Simulation summary

r²SCAN+D3(BJ) predicts that a sheet of O1-CoO2 (space group P-3m1) (1 layer) has a mean nearest-neighbor separation of 1.857 Å, a thickness d from the bottommost to the topmost atom of 1.873 Å and a lattice parameter a of 2.778 Å.

PBEsol predicts that a Bi2Ca(001) slab (space group No. 63) (9.0 Å thick film) has a mean nearest-neighbor separation of 3.116 Å, a film thickness t from the outermost nuclear positions of 6.860 Å and a shortest nearest-neighbor distance of 3.020 Å.

PBE+D4 gives BaCa2NBi (space group No. 123) (remark: doubtful: the cell and its end members may not have kept one structure) a ΔE_mix vs. Pm-3m Ba3NBi and Pm-3m Ca3NBi of 89.54 meV per atom.

PBE gives a V_In^{0} center (site 3 of 5) in In5P3As2 (space group No. 8) (30-atom host supercell) a calculated HOMO-LUMO gap of 0.000 eV.

PBEsol predicts that a C16 FeZr2(101) slab (6.3 Å thick film) has a mean nearest-neighbor separation of 2.489 Å, a film thickness t from the outermost nuclear positions of 4.588 Å and a shortest nearest-neighbor distance of 2.449 Å.

RPBE predicts that PdNiPt2Si4 (space group No. 6) has a heat of formation of -0.5 eV per atom.

PBEsol gives a Ni4MoTi(110) slab (space group No. 12) (10.1 Å thick film) a D(E) averaged from about 0.2 eV below to about 0.2 eV above E_F of 0.835 states/eV per atom.

HSE06 predicts that rock-salt PbS has a calculated bandgap of 0.6 eV. As measured, it has a band gap of 0.41 eV (direct).

PET-OMAD-S (machine-learned potential) gives Ti3C2N (space group Immm) a Voigt–Reuss–Hill shear modulus of 171.3 GPa, a VRH Young's modulus of 421.0 GPa, a frequency of the highest optical mode at Γ in the computed cell of 680.8 cm-1, a ΔE_mix vs. Fm-3m TiN and Fm-3m TiC of -49.73 meV per atom, a Hill-averaged Poisson ratio of 0.229 and a longitudinal wave velocity of the polycrystalline aggregate of 9.681 km s⁻¹.

PBEsol gives PbGeCSi (space group P3m1) a calculated bandgap of 0.0 eV.

PBE gives a Zn2Li3SbO6(010) slab (space group No. 12) (4.6 Å thick film) an IP of 5.5 eV.

SevenNet-l3i5+D3(BJ) (machine-learned potential) gives InZnScO4 (space group No. 160) (remark: without LO-TO splitting) a maximum zone-center phonon frequency (no LO-TO splitting) of 602 cm-1.